First-principles data

At the SOGGA11 level, a neutral Ag-on-Zn antisite in Ag2ZnCl4 in I-4 (35-atom cell, from the pure elements) (remark: doubtful: it includes the strain energy of another functional's geometry) shows an E_f of 2.82 eV.
According to PBEsol+D3, a neutral missing zinc atom in Cd2HgZnS4 (cadmium mercury zinc sulfide) in P1 (32-atom cell, from the pure elements) (remark: doubtful: it includes the strain energy of another functional's geometry) has an E_f of 4.20 eV.
According to HSEsol, a (100) slab of BeZn3Se4 (beryllium zinc selenide) in I-42m (5.5 Å film) has a valence band maximum below the vacuum level of 6.36 eV.
At the r2SCAN+SOC level, a neutral La-on-In antisite in La2InSi2 in P4/mbm (30-atom cell) shows a density of states within about 0.4 eV of the Fermi energy of 0.481 states/eV per atom.
At the HSEsol+SOC level, a (110) slab of Ca-Y-Cu compound CaY2Cu in P4/mmm (4.9 Å film) shows a computed E_g of 0.00 eV.
According to r2SCAN, Pb4GeTe5 in C2/m has a computed max. energy gap near E_F of 0.889 eV and a computed energy of the lowest unoccupied state relative to the highest occupied state of 0.889 eV.
At the r2SCAN+rVV10 level, the (11-20) surface of Hf2NiCu3Ga2 in P3m1 (10.3 Å film) shows a work function Φ of 4.73 eV.
According to HISS, a (100) slab of Nb-W-Mo compound NbWMo4 in Cmm2 (7.9 Å film) has a computed E_g of 0.00 eV.
According to HISS, a (110) slab of Rh2ZnB (rhodium zinc boride) in Cmcm (5.6 Å film) has a work function Φ of 4.20 eV.
At the BLYP level, a neutral missing lanthanum atom (site 2 of 4) in La-Al-Sn compound La9AlSn2 in P4/mmm (24-atom cell) shows a density of states within about 0.4 eV of the Fermi energy of 1.253 states/eV per atom.
According to PET-OMat-S (machine-learned potential), SrZrPI(11-20) surface in R3m (6.1 Å film) has a surface energy σ of 0.49 J/m^2.
According to PBEsol, a neutral In vacancy (site 2 of 5) in In5Ga2P4As3 in Cm (42-atom cell, from the pure elements) (remark: doubtful) has an E_f of 3.30 eV.